{"compound": "N vacancy close to the Si3N4/GaN interface for the two polar orientations of GaN", "system": "GaN(000-1)/a-Si3N4, N face, interface 2, 1.8 Å into a-Si3N4, site coordinated by 3 Si", "method": "HSE06", "remark": "one site in one model; a metastable level; this method missed its lab check", "transition level above valence band of GaN (+1/0) [eV]": 3.05, "transition level below conduction band of GaN (+1/0) [eV]": 0.16, "transition level above valence band of amorphous Si3N4 (+1/0) [eV]": 2.72, "transition level below conduction band of amorphous Si3N4 (+1/0) [eV]": 1.73, "transition level above valence band of GaN (0/-1) [eV]": 1.71, "transition level below conduction band of GaN (0/-1) [eV]": 1.50}